First-principles data

- B1 MgO, C_O, q = -2: DFT (PBEsol) shortest C–Mg distance around C (×6) 2.06 Å, radial force constant kr between C and each of its 6 nearest Mg neighbours 6.8 eV/Å²